First-principles data

bare NiSi(010), in the setting Pnma, whose b is the shortest axis, C atom (in C3H5O; bonded to 3 H and C) of reacted EtCOOH (split into C3H5O (on Ni and Si) and OH (on Si)), coverage 0.89 per nm² by RPBE ΔSCF on r2SCAN+rVV10 geometries (remark: its lab check passed, but had no case like this; the thin slab distorts; the surface is metastable, as it has a lower form; other products may be lower) => C 1s binding energy (referenced to the Fermi level, calibrated to one measured line) 284.47 eV
GaN (wurtzite), Sc content 33.3% of all cation sites, Sc in alternate (0001) layers only, stress-free, Ga32Sc16N48 cell, uniform polarization reversal through the layered hexagonal structure by DFT-PBEsol (remark: not checked against measurements) => energy barrier to polarisation reversal, ΔE_b 197.9 meV per formula unit, energy offset of the reversed-polarization state from the starting state, without dopant migration 0.2 meV per formula unit
bixbyite In2O3, Vac_In–Zr_In complex, charge -2, on the In site with 6 O at 2.18 Å and the In site with 6 O at 2.13 to 2.23 Å, atom: O with 1 Zr at 2.06 Å and 2 In at 2.07 to 2.11 Å, 2.1 Å from the defect by r2SCAN ΔSCF (remark: such values missed their lab check) => O 1s core-level shift relative to the perfect crystal -1.03 eV, O 1s initial-state CLS vs. defect-free bulk -1.22 eV, screening contribution to the O 1s binding-energy shift with respect to the pristine crystal 0.19 eV
aqueous cleavage of the Ge-Ge bond of GeH2(GeH3)-GeH3 (a cluster model of germanium) by F⁻ with NH4⁺, 3 further explicit waters, etchant at 1 mol/L, its parts already together, direct path with no adduct by B3LYP-D4/C-PCM (remark: this method missed its lab check; ωB97M-V's barriers for Ge and SiGe are far above those from measured etch rates) => increase in Gibbs energy at 25 °C across the pair of points setting the barrier in ωB97M-V 161.7 kJ/mol
a free-standing (110) film of 6 cation layers cut from tetragonal (P42/nmc) HfO2, indexed on a 3.6 × 3.6 × 5.2 Å cell, with 1 H2O taken up on each face per 26 Å² cell by r2SCAN+rVV10 (remark: not checked against measurements; it may have no barrier to the lower form; sensitive to the arrangement of H; only metastable) => ⟨d_M–O⟩ for μ_2-O at the lower-E_vac surface 2.01 Å, average Bader charge Q_B of oxygen with 2 neighbouring cations at the face where the vacuum level is lower -1.26 e, ⟨d_M–O⟩ for μ_3-O at the lower-E_vac surface 2.12 Å, average Bader charge Q_B of oxygen with 3 neighbouring cations at the face where the vacuum level is lower -1.34 e, avg. bond length of OH bound to 2 cations (lower-E_vac face) 2.17 Å, average net Bader charge of OH with 2 cation neighbors at the lower-vacuum-level surface -0.68 e
clean (0001) surface of ruthenium, reaction Ru(EtCp)2 → C14H17Ru* + H* (by C-H scission; Ru(EtCp)2 = bis(ethylcyclopentadienyl)ruthenium) at a full inhibitor layer of C6H6 (bound by C6H6 → C6H6*; 2.5 per nm²), 1.57 nm² cell, gas at 10 Pa by transition-state theory on r2SCAN+rVV10 (remark: not checked against measurements; assumes that the H is carried off; includes a rearrangement of the surface; the inhibitors move aside, over an unknown barrier; with estimated vibrations) => lg(r_net / s⁻¹) per site, competing pathways excluded, T = 150 °C -9.6, lg(r_net / s⁻¹) per site, competing pathways excluded, T = 250 °C -8.1, lg(r_net / s⁻¹) per site, competing pathways excluded, T = 350 °C -7.0
gas-phase reaction Mo(NEt2)5 → Mo(NEt2)4 + NEt2 by a collision-limit estimate on r2SCAN-D4//PBE0-D3(BJ) (remark: not checked against measurements) => log10 k_∞ (s⁻¹), upper bound, 200 °C 10.0, log10 k_∞ (s⁻¹), upper bound, 300 °C 11.7, log10 k_∞ (s⁻¹), upper bound, 400 °C 12.9
gas-phase bond cleavage in GeF(NH2)⁻ yielding Ge(NH2) + F⁻ by ωB97M-V//ωB97X-D3(BJ) (remark: not checked against measurements) => dissociation energy at 0 K 2.27 eV
Si, Vac_Si–Al_Si complex, net spin 2 μB at charge -1 and 1 μB at charge -2 by DD-r2SCAN (remark: the spin is unsure; it has rearranged away from the named sites) => total mass-weighted distortion ΔQ (-1/-2) 1.93 amu^½ Å, largest atomic displacement between the -1 and -2 charge states 0.29 Å
the gas-phase reaction Mo(NtBu)2(NMe2)2 + SiH4 → Mo(NtBu)2H(NMe2) + SiH3(NMe2) by ωB97M(2)//PBE0-D3(BJ) (remark: not checked against measurements) => enthalpy of reaction at 298 K 14.0 kJ/mol
gas-phase reaction AlH3(NMe3) → AlH(NMe3) + H2 by transition-state theory on r2SCAN-D4//PBE0-D3(BJ) (remark: not checked against measurements) => log10 of the high-pressure-limit rate constant in s⁻¹ at 200 °C -14.0, log10 of the high-pressure-limit rate constant in s⁻¹ at 300 °C -9.1, log10 of the high-pressure-limit rate constant in s⁻¹ at 400 °C -5.7
In-Ga-Zn oxide (amorphous, 1:1:4 metal atomic ratio), O atom (bonded to 1 Ga and 2 Zn; 3.29 Å from the defect) at an O vacancy holding one H (charge +1; as H on metal; the missing O was bonded to 1 Ga and 2 Zn; nearest metals Zn at 1.9 Å, Ga at 1.9 Å, Zn at 2.3 Å, Zn at 3.5 Å and In at 3.6 Å) by HSE06 on r2SCAN geometries (remark: such values missed their lab check; a learned potential made the glass) => electric quadrupole coupling constant C_Q of the O-17 nucleus 5.88 MHz
bare W(110), reaction [C4H10O3P]H* + MoOCl4 → [C4H10O3P]MoOCl3* + HCl at a full inhibitor layer of butylphosphonic acid (bound by BuPO3H2 → PC4H10O3* + ½ H2; 5.4 per nm²), 1.48 nm² cell, gas at 10 Pa by transition-state theory on r2SCAN+rVV10 (remark: not checked against measurements; each molecule is taken to wait as the bound ion; from a constrained structure, not a true saddle; its electronic state is in doubt; the adsorbed precursor is ionized, so this holds only at about one per cell; with estimated vibrations) => log10 of the attempt frequency for reaction from the adsorbed state in s⁻¹ at 400 °C 11.8, log10 of the rate constant from the adsorbed state in s⁻¹ at 400 °C -12.8
Ni [Fm-3m], adsorbed atomic S on the (111) surface, unreconstructed, with the A step (close-packed, with a square microfacet), on the vicinal (557) surface with terraces 12.0 Å wide, one S per 7.3 Å of step, with S at the step, in an fcc hollow, bonded to 1 Ni of the step's edge and 2 Ni of the terrace by DFT-PBEsol => vertical position with respect to the bulk-terminated step edge (positive upward) 1.51 Å, lateral position relative to the bulk-terminated step edge (lower-terrace side positive) -1.32 Å, shortest sulfur-nickel distance 2.10 Å
TiN(111), with a full layer of O in the places of the next N, and H on one O in three, O atom (bonded to C, and to Ti of the surface) of intact adsorbed benzaldehyde, coverage 1.08 per nm² by r2SCAN+rVV10 (remark: an idealized termination; a bond of the surface opens) => O-C bond distance 1.38 Å, length of the O-Ti bond to the substrate 1.87 Å, vertical position with respect to the top non-H surface atom prior to adsorption 2.4 Å
AlCV2 [P6_3/mmc, hexagonal], hydrogen interstitial migration by DFT-r2SCAN (remark: not checked against measurements) => E_m (3D diffusion, without ZPE) 2.19 eV, migration energy for three-dimensional diffusion including zero-point energy 2.28 eV